Simulation summary

Within r2SCAN molecular dynamics, one impact of a neutral 50 eV Ar atom on α-quartz SiO2(0001) with 9.7 geminal silanols per nm², after 9.7 exchanges per nm² of OH for Cl (incident along the normal, on a line that passes 1.93 Å from Cl 0.7 Å above the top and 0.54 Å from O 1.4 Å below the top, slab at 0 K) (remark: one trajectory, not a mean) is found to have a closest approach of the projectile to any Cl atom of 2.08 Å, a closest approach of the projectile to any O atom of 1.42 Å, a closest approach of the projectile to any Si atom of 1.78 Å, a greatest recoil energy of any of the slab's Si atoms of 2.41 eV, a greatest recoil energy of any of the slab's O atoms of 23.19 eV and a greatest recoil energy of any of the slab's Cl atoms of 0.98 eV.